According to ωB97M-V/SMD//B3LYP-D4, the aqueous cleavage of the Si-Si bond of SiHF-Si on an edge of a ten-atom cage cut from silicon and capped with H, as on a (100) face (a cluster model of silicon) by HF (3 further explicit waters, etchant at 1 mol/L, associative path) (remark: this method missed its lab check) has an Eel(reactant complex) − Eel(separated reactants) of -22.3 kJ mol⁻¹, a ΔEel(separated reactants → TS1, Si–F formation + H transfer) of -22.6 kJ mol⁻¹, a relative electronic energy of the first intermediate (adduct, separated reactants = 0) of -29.2 kJ mol⁻¹, an electronic energy of TS2 (Si–Si bond cleavage) relative to separated reactants of 15.5 kJ mol⁻¹, an electronic energy of the second intermediate (bond cleaved, new group on the central atom) relative to the separated reactants of 13.0 kJ mol⁻¹ and an electronic energy of the hydrogen-transfer transition state (TS3) referenced to the infinitely separated reactants of 19.2 kJ mol⁻¹.
According to ωB97M-V/SMD//B3LYP-D4, the aqueous oxidation of the Si-C bond of Si(OH)3-CH3 (a cluster model of a low-k organosilicate) by peracetic acid (stepwise oxidative pathway, 1 M etchant, 3 added explicit waters) (remark: this method missed its lab check) has an Eel(reactant complex) − Eel(separated reactants) of -50.4 kJ mol⁻¹, an electronic energy of the Si–O bond-forming first transition state with respect to the separated reactants of 30.0 kJ mol⁻¹, an electronic energy change on forming the intermediate adduct from the isolated reactants of 18.1 kJ mol⁻¹ and an Eel(product complex) − Eel(separated reactants) of -389.6 kJ mol⁻¹.
According to ωB97M-V/SMD//B3LYP-D4, Sn–O bond cleavage in Sn(OH)2F-OSn(OH)3 (a cluster model of SnO2) by HF together with H3O⁺ in aqueous solution (3 extra explicit H2O, [preassociated etchant] = 1 M, via initial coordination of the entering group to the metal) (remark: this method missed its lab check; includes the metal's uptake of water; the metal may hold too few waters; forms with a further bridge, which can be much lower, were left out) has an Eel(reactant complex) − Eel(separated reactants) of -197.7 kJ mol⁻¹, a first-intermediate electronic energy (after the metal binds a new group other than water, before bond cleavage) referenced to the reactants at infinite separation of -255.2 kJ mol⁻¹, an Eel(TS2, 2 H transfers) − Eel(separated reactants) of -191.5 kJ mol⁻¹, a ΔEel of INT2 vs. separated reactants (scissile bond intact, new non-aqua ligand on the metal) of -194.3 kJ mol⁻¹, an electronic energy of TS3 (Sn-O bond cleavage) relative to the separated reactants of -185.2 kJ mol⁻¹ and an Eel(product complex) − Eel(separated reactants) of -228.5 kJ mol⁻¹.
According to ωB97M-V/SMD//B3LYP-D4, the aqueous oxidation of the Ge-Si bond of Ge(SiH3)3-SiH3 (a cluster model of SiGe) by HO2⁻ (3 further explicit waters, etchant at 1 mol/L, multistep oxidation) (remark: this method missed its lab check) has an Eel(reactant complex) − Eel(separated reactants) of -31.2 kJ mol⁻¹, an electronic energy of the first intermediate relative to the separated reactants (with the bond whole) of -53.9 kJ/mol, an electronic energy of the second intermediate relative to the separated reactants (with the bond broken and nothing in its place) of -66.4 kJ/mol, an electronic energy of the third transition state relative to the separated reactants (Ge-O forms and O-O breaks) of -21.6 kJ/mol and an Eel(product complex) − Eel(separated reactants) of -455.6 kJ mol⁻¹.
According to ωB97M-V/SMD//B3LYP-D4, the aqueous oxidation of the Si-Si bond of Si(GeH3)(SiH3)(OH)-SiH3 (a cluster model of SiGe) by HO2⁻ (stepwise oxidative pathway, 1 M etchant, 3 added explicit waters) (remark: this method missed its lab check) has an Eel(reactant complex) − Eel(separated reactants) of -73.8 kJ mol⁻¹, an electronic energy of the Si–O bond-forming first transition state with respect to the separated reactants of -46.6 kJ mol⁻¹, an electronic energy change on forming the intermediate adduct from the isolated reactants of -69.7 kJ mol⁻¹, an electronic energy of the second transition state relative to the separated reactants (Si-O forms, Si-Si breaks, O-O breaks and H transfer) of -47.8 kJ/mol and an Eel(product complex) − Eel(separated reactants) of -592.3 kJ mol⁻¹.
At the ωB97M-V/SMD//B3LYP-D4 level, the aqueous cleavage of the Sn-O bond of Sn(CH3)(OH)2-OSn(OH)2CH3 (a cluster model of a tin-oxo resist) by H2O2 (keeping its O-O bond) (3 added explicit waters, c(etchant) = 1 mol/L, via initial addition of the new group to the metal) (remark: this method missed its lab check; includes the metal's uptake of water; the metal may hold too few waters; forms with a further bridge, which can be much lower, were left out) shows an Eel(reactant complex) − Eel(separated reactants) of -80.2 kJ mol⁻¹, an electronic energy of the first transition state (Sn–O bond formation with 2 hydrogen transfers) with respect to the isolated reactants of -50.3 kJ mol⁻¹, a first-intermediate electronic energy (after the metal binds a new group other than water, before bond cleavage) referenced to the reactants at infinite separation of -85.6 kJ mol⁻¹, an Eel(TS2, 2 H transfers) − Eel(separated reactants) of -41.3 kJ mol⁻¹, a ΔEel of INT2 vs. separated reactants (scissile bond intact, new non-aqua ligand on the metal) of -70.3 kJ mol⁻¹ and an electronic energy of TS3 (Sn-O bond cleavage) relative to the separated reactants of -49.1 kJ mol⁻¹.
At the ωB97M-V/SMD//B3LYP-D4 level, the aqueous reaction in which H2O2 oxidizes the germanium cluster model GeH(GeH3)F-H at its Ge–H bond (stepwise oxidative pathway, 1 M etchant, 3 added explicit waters) (remark: this method missed its lab check) shows an Eel(reactant complex) − Eel(separated reactants) of -28.9 kJ mol⁻¹, an electronic energy of the first transition state (Ge–O bond formation with 2 hydrogen transfers) with respect to the isolated reactants of 16.0 kJ mol⁻¹, an electronic energy change on forming the intermediate adduct from the isolated reactants of 15.6 kJ mol⁻¹ and an Eel(product complex) − Eel(separated reactants) of -419.1 kJ mol⁻¹.
At the ωB97M-V/SMD//B3LYP-D4 level, the reaction of HF(aq) with the low-k SiOCH model cluster Si(CH3)2(OH)-OSiH3 that cleaves the Si–O bond (3 additional explicit H₂O, etchant at 1 mol L⁻¹, associative reaction path) (remark: this method missed its lab check) shows an Eel(reactant complex) − Eel(separated reactants) of -30.6 kJ mol⁻¹, an electronic energy of the first transition state (Si–F bond formation with 3 hydrogen transfers) with respect to the isolated reactants of 34.6 kJ mol⁻¹, a relative electronic energy of the first intermediate (adduct, separated reactants = 0) of 14.2 kJ mol⁻¹, an electronic energy of the hydrogen-transfer transition state (TS2) referenced to the infinitely separated reactants of 16.4 kJ mol⁻¹, an Eel(INT2, adduct) − Eel(separated reactants) of 15.3 kJ mol⁻¹ and a relative electronic energy of TS3 (Si–O scission with H transfer, separated reactants = 0) of 14.8 kJ mol⁻¹.